Simulation summary

We ran harmonic transition-state theory on rev-vdW-DF2 on the surface reaction hfac(ads) + HCOOH(ads) → Hhfac(ads) + HCOO(ads) on Rh(100) (Hhfac: hexafluoroacetylacetone (enol), hfac: hexafluoroacetylacetonate) (remark: this method missed its lab check on barriers) and found that its log10 of the reverse rate coefficient in s⁻¹ per surface site at 300 °C, for unit coverages of the reacting species is 8.4. When the reaction Ru(PhEt)* → Ru(cyclo[C(CHCH3)CHCHCHCHCH])* + H* on Ru(0001) (PhEt: ethylbenzene) is calculated with harmonic transition-state theory on r2SCAN+rVV10//rev-vdW-DF2 (remark: the same calculation in rev-vdW-DF2 missed its lab check on barriers; an adsorbate's ring lies on the surface, and has nearly left its metal), the log10 of the reverse rate coefficient in s⁻¹ per surface site at 300 °C, for unit coverages of the reacting species is 0.1. When the formation of 2 SiH3_ads from Si2H6_ads on the Mo(110) surface initially covered with 2.3 × 10¹⁴ Cp per cm² (supercell area of 1.75 nm²) is calculated with harmonic transition-state theory on r2SCAN+rVV10//rev-vdW-DF2 (remark: the same calculation in rev-vdW-DF2 missed its lab check on clean surfaces' barriers; the path may rise further; only an estimate, as no saddle converged), the log10 of the reverse rate coefficient in s⁻¹ per surface site at 300 °C, for unit coverages of the reacting species is -26.8. We ran harmonic transition-state theory on optB88-vdW//rev-vdW-DF2 on the reaction SiH2Cl2* → SiH2Cl* + Cl* on Ni/Si-terminated NiSi(111) precovered with 1.9 (EtCp) per nm² (1.54 nm² cell) (remark: the same calculation in rev-vdW-DF2 missed its lab check on clean surfaces' barriers; only an estimate, as no saddle converged) and found that its log10 of the reverse rate coefficient in s⁻¹ per surface site at 300 °C, for unit coverages of the reacting species is -2.1.